{"compound": "NiAg₃InBi", "space_group": "P3m1, No. 156", "method": "PBEsol", "average volume per atom [Å³/atom]": 19}
{"compound": "LaCu₆As₂", "space_group": "P4/mmm, No. 123", "method": "mBEEF", "remark": "doubtful: it includes the strain energy of another functional's geometry", "formation energy from the elements [eV atom⁻¹]": -0.4}
{"compound": "Cd₂STe", "space_group": "I4̄2d, No. 122", "method": "GLLB-SC", "calculated E_gap [eV]": 1.5}
{"compound": "AuCo₅Sn₆", "space_group": "P3̄m1, No. 164", "method": "LDA", "electronic density of states near the Fermi level (within about 0.4 eV) [states/eV per atom]": 0.849, "largest local spin magnetic moment μ_spin [μB]": 0.000}
{"compound": "TaCoIr", "space_group": "P63/mmc", "method": "vdW-DF", "electronic density of states near the Fermi level (within about 0.2 eV) [states/eV per atom]": 0.737}
{"compound": "Y₆In₂O", "space_group": "Fm3̄m, No. 225", "method": "r²SCAN", "calculated E_gap [eV]": 0.0}
{"compound": "Si₆H₂₂N₂O₆P₂", "space_group": "P2₁/c, No. 14", "method": "vdW-DF-C09", "remark": "doubtful", "average electron effective mass [m₀]": 1.94}
{"compound": "Fe₆Ga₂N", "space_group": "P4/mmm, No. 123", "method": "HSEsol", "net spin moment [μB per atom]": 1.4}
{"compound": "MgAu₂In", "space_group": "Fm3̄m, No. 225", "method": "revTPSS", "average volume per atom [Å³/atom]": 18}
{"compound": "FeW₃", "space_group": "Fm3̄m, No. 225", "method": "EAM (force field)", "lowest Γ-point phonon frequency excluding acoustic modes (imaginary reported as negative) [cm^-1]": 188.9}
{"compound": "Cs₂UI₆", "space_group": "P3̄m1, No. 164", "method": "r2SCAN+SOC", "largest local spin magnetic moment μ_spin [μB]": 2.087, "max. abs. orbital moment on a single atom [μB]": 1.109}
{"compound": "V₂GaS₄", "space_group": "I4₁/amd, No. 141", "system": "+1% uniaxial strain along [110]", "method": "PBEsol", "average lateral strain [%]": -0.365}
{"compound": "Sr2SiS4", "space_group": "Ama2", "method": "PBEsol", "formation energy from the elements [eV atom⁻¹]": -1.6}
{"compound": "Cu2CdIn2Se5", "space_group": "Cm", "system": "-0.8% biaxial strain in the (001) plane", "method": "SevenNet-l3i5 (machine-learned potential)", "energy difference ΔE with respect to the unstrained lattice [meV atom⁻¹]": 0.614, "average in-plane normal stress (+ tensile, − compressive) [GPa]": -0.469}
{"compound": "Y₃C", "space_group": "R3̄m, No. 166", "method": "PBEsol", "average volume per atom [Å³/atom]": 25}
{"compound": "Sc₄TiSe₃", "space_group": "Cmmm, No. 65", "method": "HSE06", "remark": "not the ground state", "electronic density of states near the Fermi level (within about 0.2 eV) [states/eV per atom]": 0.436, "spin polarization around the Fermi energy [%]": -10.29, "largest local spin magnetic moment μ_spin [μB]": 1.933}
{"compound": "PdRu₅Ge₃", "space_group": "Amm2, No. 38", "method": "MACE-MPA-0 (machine-learned potential)", "incompressibility [GPa]": 212}
{"compound": "Hf₂ZrCrN₄", "space_group": "Pmmm, No. 47", "method": "PET-OMat-S (machine-learned potential)", "remark": "without LO-TO splitting", "highest phonon wavenumber at q = 0 (without LO–TO splitting) [cm^-1]": 568}
{"compound": "La₂CuAu₃Sn₄", "space_group": "P4̄m2, No. 115", "method": "r²SCAN", "average volume per atom [Å³/atom]": 24}
{"compound": "HfRhPtZn", "space_group": "I4̄m2, No. 119", "method": "PBEsol", "formation energy from the elements [eV atom⁻¹]": -0.9}
{"compound": "InMnGaBr6", "space_group": "P312", "method": "MS2", "directional harmonic mean hole mass ⟨1/mh*⟩⁻¹ [m₀]": 0.631, "largest local spin magnetic moment μ_spin [μB]": 4.365}
{"compound": "Zr2Nb3Te4", "space_group": "Cm", "method": "HSE06", "calculated E_gap [eV]": 0.0}
{"compound": "Hf₄NiGaN₂", "space_group": "P6̄m2, No. 187", "method": "WC", "remark": "doubtful: it includes the strain energy of another functional's geometry", "formation energy from the elements [eV atom⁻¹]": -1.2}
{"compound": "Mg₃PtAu₂", "space_group": "P4/mmm, No. 123", "method": "HSE06", "electronic density of states near the Fermi level (within about 0.2 eV) [states/eV per atom]": 0.252}